Calculated properties

Formula  Symmetry  System  Theory  Remark  Result
beta-silicon nitride  -  Sb dopant on a N site, charge -3, spin 1/2, on the N site with 3 Si at a mean 1.74 Å, about C1 symmetry, nucleus: N with 3 Si at 1.75 to 1.82 Å, 2.75 Å from the atom with the most spin  DD-PBE0 on HSE06 geometries  this charge is never the stable one  isotropic ¹⁴N hyperfine coupling a 24.9 MHz; axial ¹⁴N hyperfine coupling b (A∥ = a + 2b) 4.14 MHz; quadrupole coupling eQVzz/h of ¹⁴N -2.45 MHz; net spin on the atom (in its Voronoi cell) 0.089 electrons
sinoite (disilicon dinitride oxide)  -  Fe dopant on a Si site, charge 0, spin 2, about C1 symmetry, nucleus: N with 2 Si at 1.73 Å and 1 Fe at 1.81 Å, 1.81 Å from the atom with the most spin  PBEsol on HSE06 geometries  -  isotropic ¹⁴N hyperfine coupling a 3.56 MHz; axial ¹⁴N hyperfine coupling b (A∥ = a + 2b) -1.35 MHz; net spin on the atom (in its Voronoi cell) 0.143 electrons
h-BN  P63/mmc  interstitial H next to interstitial H, at the measured lattice, charge -1, spin 1/2, about C2h symmetry, nucleus: N with 3 B at 1.44 to 1.46 Å, 3.15 Å from the atom with the most spin, mean of 4 alike  hybrid DFT (HSE06)  this charge is never the stable one  isotropic ¹⁴N hyperfine coupling a 0.09 MHz; axial ¹⁴N hyperfine coupling b (A∥ = a + 2b) 0.27 MHz; quadrupole coupling eQVzz/h of ¹⁴N -0.18 MHz; field-gradient asymmetry η 0.37; net spin on the atom (in its Voronoi cell) 0.004 electrons; net p spin on the atom (in its PAW sphere) 0.003 electrons
wurtzite aluminum nitride  -  C in an interstitial position, charge +3, spin 1/2, about C3v symmetry, nucleus: N with 4 Al at 1.83 to 1.91 Å, 3.41 Å from the atom with the most spin, mean of 3 alike  r2SCAN on HSE06 geometries  this charge is never the stable one; a lower, rearranged state exists; in a test radical the isotropic part was over 25% off the all-electron value  isotropic ¹⁴N hyperfine coupling a 2.25 MHz; axial ¹⁴N hyperfine coupling b (A∥ = a + 2b) 0.40 MHz
θ-aluminum oxide  -  N dopant on an O site, charge +2, spin 1/2, on the O site with 3 Al at a mean 1.83 Å, about C1 symmetry, nucleus: N with 1 O at 1.38 Å and 2 Al at 1.91 to 2.08 Å, part of the defect and with the most spin  hybrid DFT (HSE06)  -  isotropic ¹⁴N hyperfine coupling a 30.1 MHz; axial ¹⁴N hyperfine coupling b (A∥ = a + 2b) 37.5 MHz; quadrupole coupling eQVzz/h of ¹⁴N -6.87 MHz; field-gradient asymmetry η 0.60; net spin on the atom (in its Voronoi cell) 0.711 electrons; net s spin on the atom (in its PAW sphere) 0.020 electrons
wurtzite gallium nitride  P63mc  Ga vacancy, charge -2, spin 1/2, about Cs symmetry, nucleus: N with 3 Ga at 1.84 to 1.85 Å, 3.53 Å from the atom with the most spin, mean of 3 alike  hybrid DFT (HSE06)  -  isotropic ¹⁴N hyperfine coupling a 2.12 MHz; axial ¹⁴N hyperfine coupling b (A∥ = a + 2b) 1.10 MHz; quadrupole coupling eQVzz/h of ¹⁴N -2.39 MHz; field-gradient asymmetry η 0.06; net spin on the atom (in its Voronoi cell) 0.019 electrons; net s spin on the atom (in its PAW sphere) 0.001 electrons
monoclinic hafnia  -  complex formed by a N dopant on an O site and the O vacancy, charge 0, spin 1/2, on the O site with 4 Hf at a mean 2.20 Å and the O site with 3 Hf at a mean 2.08 Å, about C1 symmetry, nucleus: N with 4 Hf at 2.08 to 2.20 Å, part of the defect, 4.38 Å from the atom with the most spin  hybrid DFT (HSE06)  -  isotropic ¹⁴N hyperfine coupling a 3.62 MHz; axial ¹⁴N hyperfine coupling b (A∥ = a + 2b) 1.82 MHz; net spin on the atom (in its Voronoi cell) 0.060 electrons; net s spin on the atom (in its PAW sphere) 0.001 electrons; net p spin on the atom (in its PAW sphere) 0.017 electrons
rock salt magnesium oxide  -  complex formed by a N dopant on an O site and the Mg vacancy, charge -2, spin 1/2, about C4v symmetry, nucleus: N with 5 Mg at 2.09 to 2.10 Å, part of the defect and with the most spin  r2SCAN on HSE06 geometries  in a test radical the isotropic part was over 25% off the all-electron value  isotropic ¹⁴N hyperfine coupling a 45.0 MHz; axial ¹⁴N hyperfine coupling b (A∥ = a + 2b) 37.5 MHz